First-principles data

orthorhombic RbKHfTaON3 (Pbca) by r2SCAN meta-GGA → density 5.83 g/cc, energy above the convex hull of competing phases 65 meV atom⁻¹, cohesion energy 5.71 eV atom⁻¹
monoclinic Hf(TeO3)2 (P2_1) by r²SCAN+rVV10 → density 6.38 g/cc, energy above the convex hull of competing phases 30 meV atom⁻¹, cohesion energy 5.22 eV atom⁻¹